| crystal | space group | case | lab value | functional | calculated VBM–CBM gap [eV] |
|---|---|---|---|---|---|
| monoclinic ordered W₀.₇₅Mo₀.₂₅O₃ | Cm | at p = 5 GPa | - | HSE06@PBE | 2.74 |
| trigonal MnCuTe₂ | P3̄m1 | shear strain of +4.5% between the [112̄0] and [0001] directions | - | DFT-PBEsol | 0.00 |
| bismuthinite (Bi2S3) | Pnma | -1.2% biaxial strain in the (001) plane | unstrained Bi2S3 (orthorhombic, Pnma): band gap = 1.25 eV | PBE+D3(BJ) | 1.18 |
| Sr2RuNbO6 | C2/m | +1% uniaxial strain along [010] | - | DFT-PBE | 0.00 |